DFT results

We ran harmonic transition-state theory on rev-vdW-DF2 on the Al(CH3)3* → Al(CH3)2* + CH3* step on acac-precovered Ru(0001) (2.5 acac nm⁻²) (1.59 nm² cell, acac: acetylacetonate) (remark: this method missed its lab check on clean surfaces' barriers; an adsorbed state may be short-lived; the barrier may be too low, as DFT didn't follow the whole path; the saddle is mainly another motion than the bond's breaking; may be too fast, as any rise to the separated fragments isn't counted) and found that its log10 k_fwd (s⁻¹) at 200 °C is 9.3, its log10 k_fwd (s⁻¹) at 300 °C is 9.8 and its log10 k_fwd (s⁻¹) at 400 °C is 10.2.